Simulation summary

| Compound | Symmetry | Method | Result |
|---|---|---|---|
| CaTeO3 | P21 | r2SCAN | rms displacement along one axis at 298 K (Ca) 0.106 Å; rms displacement along one axis at 298 K (Te) 0.104 Å; rms displacement along one axis at 298 K (O) 0.130 Å |
| half-Heusler TaFeSb | - | r2SCAN | rms displacement along one axis at 298 K (Ta) 0.055 Å; rms displacement along one axis at 298 K (Fe) 0.056 Å; rms displacement along one axis at 298 K (Sb) 0.057 Å |
| NbPt2 | Immm | r2SCAN | rms displacement along one axis at 298 K (Nb) 0.060 Å; rms displacement along one axis at 298 K (Pt) 0.061 Å |
| Na₂CuSbS₃ | P2₁/c | r2SCAN | rms displacement along one axis at 298 K (Na) 0.170 Å; rms displacement along one axis at 298 K (Cu) 0.144 Å; rms displacement along one axis at 298 K (Sb) 0.110 Å; rms displacement along one axis at 298 K (S) 0.126 Å |